Calculated properties

crystal & space group & functional & cell volume per atom [Å³/atom] \\
\hline
Sc2RuSi & Fm-3m & r2SCAN & 17 \\